Computed values

| formula | symmetry | system | theory | remark | result |
|---|---|---|---|---|---|
| CdZn3Te4 | Cm | (010) surface, 10.9 Å film | HSE06 hybrid DFT | - | surface energy γ 0.25 J/m² |
| CsCuF3 | #140 | - | PET-MAD-S 1.6 (machine-learned potential) | without LO-TO splitting | maximum zone-center phonon frequency (no LO-TO splitting) 535 cm⁻¹ |
| Pd3Ag4 | #71 | - | DFT (PBEsol) | - | lowest q = 0 optical phonon frequency ν_opt (minus sign if imaginary) 53.99 cm⁻¹ |
| BaMgCu2 | #166 | - | DFT (PBEsol) | - | elastic constant C13 18.57 GPa; elastic constant C33 57.12 GPa; elastic constant C44 11.95 GPa; VRH Poisson's ratio 0.324; vL (polycrystal) 3.506 km s⁻¹; polycrystalline shear wave velocity 1.791 km s⁻¹ |
| Sr3Cu4Al2 | #12 | (110) surface plane, 8.0 Å thin film | HSE06 hybrid DFT | doubtful: it includes the strain energy of another functional's geometry | surface energy γ 0.91 J/m² |
| BaAg2SnS2Se2 | C2 | I substituting for Se, 1 in 8 | r2SCAN meta-GGA | - | calculated largest energy gap near the Fermi level 0.522 eV; calculated ε(lowest unoccupied) − ε(highest occupied) 0.000 eV |
| GaAl3N2P2 | #8 | (010) surface plane, 3.5 Å thin film | DFT (PBEsol) | - | CBM depth below vacuum 3.19 eV |
| In2Ga2PSb3 | #166 | neutral indium monovacancy, 32-atom host supercell | r2SCAN meta-GGA | - | mean radial shift ⟨Δr⟩ of the defect's first neighbours (negative if inward) 0.122 Å; maximum change in position of a host atom 0.127 Å |
| BaAg2CuF8 | #82 | neutral native copper interstitial, 24-atom host supercell | DFT-LDA | - | mean density of states in a window of roughly ±0.4 eV centred on EF 0.553 states/eV per atom; net μ_spin per cell 0.000 μB; largest on-site spin moment 0.001 μB |
| FePt5 | #189 | (10-10) surface plane, 4.1 Å thin film | HSE03 | - | calculated band gap 0.00 eV |
| SrAu2SnS4 | I222 | (010) surface, 7.6 Å film | r2SCAN meta-GGA | - | calculated band gap 1.95 eV |
| Rb2KCoH6 | #225 | - | r2SCAN+rVV10 | - | calculated band gap 2.38 eV |
| In2Bi2S2SeTe3 | Imm2 | - | DFT (PBEsol) | doubtful: it relaxed to a cell whose proportions differ from the given one's by over 8% | mean density of states in a window of roughly ±0.4 eV centred on EF 0.474 states/eV per atom; ΔH_mix relative to In4S2SeTe3 (Imm2) and Bi4S2SeTe3 (Imm2) 12.42 meV/atom |
| Hf2Ni4ZnIn | - | slab cut parallel to the (10-10) plane, ca. 7 Å thick, outermost nickel exchanged for cobalt | DFT (PBEsol) | - | work function φ 4.26 eV |
| MgCd2Se3 | #44 | (010) surface plane, 6.4 Å thin film | HSEsol | - | calculated band gap 2.73 eV |
| FrPbF3 | #161 | - | HSE06 hybrid DFT | - | calculated largest energy gap near the Fermi level 4.446 eV; calculated ε(lowest unoccupied) − ε(highest occupied) 4.446 eV |
| Zr4CuGa | #124 | (101) surface plane, 6.1 Å thin film | HSEsol | - | work function φ 3.60 eV |
| Hf2TiO6 | P42/mnm | - | MACE-MPA-0 (machine-learned potential) | - | heat of formation -3.51 eV atom⁻¹ |
| TiSn2PtSe8 | #156 | indium on the tin site (site 1 of 2), 1/6 substitution | DFT (PBEsol) | doubtful: it includes the strain energy of another functional's geometry | ΔE_sub 0.09 eV |
| BaPdZn2 | #63 | - | r2SCAN+SOC | - | mean density of states in a window of roughly ±0.2 eV centred on EF 0.442 states/eV per atom |
| Cu2ZnAlSe4 | I-42m | Si substituting for Al, 1 in 4 | PET-MAD-S 1.6 (machine-learned potential) | - | ΔE_sub 1.12 eV |
| Ge3As2P | C2/m | - | r2SCAN+D3(BJ) | - | heat of formation -0.04 eV atom⁻¹ |
| Mg2MnSe3 | Imm2 | (100) surface, 6.3 Å film | r2SCAN meta-GGA | not the ground state | ionization energy 5.57 eV |
| RhAlCl6 | - | cobalt on the rhodium site in a sheet, 1/4 substitution | HSE06 hybrid DFT | doubtful: it includes the strain energy of another functional's geometry | ΔE_sub 0.18 eV |